Computed values

crystal	system	theory	remark	result
amorphous In-Zn oxide (In:Zn = 1:2)	In atom (bonded to 4 O; to 5 O without the defect; 2.41 Å from the defect) at an O vacancy (charge +2; the missing O was bonded to 3 In and 2 Zn; nearest metals Zn at 2.2 Å, In at 2.4 Å, In at 2.4 Å, Zn at 2.4 Å and In at 2.6 Å)	r2SCAN	not checked against measurements; a learned potential made the glass; without the cell's charged background, about 0.2 eV higher per unit of positive charge; with the core hole its sign may differ	initial-state In 1s binding energy relative to the average for indium in the defect-free film 0.34 eV; In 1s binding energy shift without final-state effects, relative to the same atom in the absence of the defect 0.35 eV
gas-phase fragmentation of AgCl(C2H4)⁺ to Cl⁺ and neutral Ag(C2H4)	-	ωB97M-V//ωB97X-D3(BJ)	not checked against measurements	dissociation energy (T = 0 K) 7.87 eV